DFT results

Formula; Case; Method; Remark; d_NN of B [Å]; Coordination number of B
added boron atom in amorphous TaN; mean over cells, migration-limiting transition state of the easiest endless route; DFT-r2SCAN; a learned potential made the glass; 1.81; 6